{"compound": "Zn substituting for Si at the (110) twin boundary in MnP-type NiSi", "system": "substituting for Si 1.9 Å from the boundary plane, one solute atom per 0.68 nm²", "method": "r²SCAN", "remark": "not checked against measurements", "segregation energy from a substitutional site in bulk NiSi (negative if bound) [eV]": -0.06}